Simulation summary

At the r2SCAN+rVV10 level, the reaction OH* + MeSH → SMe* + H2O (MeSH = methanethiol) on methylated amorphous SiO2 (a model of SiOCH), with 2.8 Si-CH3 and 1.4 OH per nm² (1.45 nm² cell) (remark: one patch of a glass that a learned potential made; the slab may have a lower form) shows a Bader charge of the reacting Si atom at the transition state of 3.27 e, a Bader charge of the reacting O atom at the transition state of -1.33 e, a Bader charge of the reacting S atom at the transition state of -0.59 e and a Bader charge of the reacting H atom at the transition state of 0.54 e.